Simulation summary

When NbAuAl (P6₃/mmc) is calculated with WC, the average DOS within approximately ±0.2 eV of the Fermi level is 0.669 states/eV per atom.